First-principles data

According to HSE06 on r²SCAN geometries, an In atom (neighbours O at 2.04, 2.07, 2.08 and 2.08 Å; nearest metal Ga at 3.37 Å; 4.01 Å from the defect) at an O vacancy with one H 2.2 Å away (charge 0; as H on metal; the missing O was bonded to 3 Ga; the metals nearest to the vacant site are Ga at 1.6 Å, Ga at 1.7 Å, Ga at 2.4 Å, Ga at 3.7 Å and Ga at 3.7 Å) in amorphous In-Ga-Zn oxide (In:Ga:Zn = 1:4:1) (remark: not checked against measurements; a learned potential made the glass; this method's Ga and In couplings were 30 to 70% too small in two measured radicals; the isotropic part lacks core polarization; this form is never the stable one in HSE06) has a ¹¹⁵In hyperfine tensor average (A_xx + A_yy + A_zz)/3 of 11.4 MHz, a weakest principal hyperfine coupling to the indium-115 nucleus of 11.1 MHz, a ¹¹⁵In HFCC (intermediate-magnitude principal component) of 11.3 MHz and a strongest principal hyperfine coupling to the indium-115 nucleus of 11.7 MHz.
At the LAK on r²SCAN geometries level, an In atom (neighbours O at 2.07, 2.10, 2.17, 2.22 and 2.24 Å; nearest metal In at 3.26 Å; 4.4 Å from the defect) at an O vacancy holding one H (charge 0; as H on metal; the missing O was bonded to 3 In; nearest metals In at 2.0 Å, In at 2.0 Å, In at 2.3 Å, Zn at 2.8 Å and Zn at 3.0 Å) in amorphous In-Ga-Zn-O (In:Ga:Zn = 4:2:3) (remark: not checked against measurements; a learned potential made the glass; it may ionize in a larger cell; the isotropic part lacks core polarization; this form is never the stable one in HSE06) shows a ¹¹⁵In hyperfine tensor average (A_xx + A_yy + A_zz)/3 of 126 MHz, a weakest principal hyperfine coupling to the indium-115 nucleus of 125 MHz, a ¹¹⁵In HFCC (intermediate-magnitude principal component) of 125 MHz and a strongest principal hyperfine coupling to the indium-115 nucleus of 127 MHz.